First-principles data

Crystal; Symmetry; System; Theory; Result
CaCdBr4; P2/m; +3% uniaxial strain along [001]; PBE+D3(BJ); "largest Ca–ligand distance in the first coordination shell 2.928 Å; mean transverse normal strain -0.885 %"
Ca2In; Pnma; -; PBEsol; largest Ca–ligand distance in the first coordination shell 3.891 Å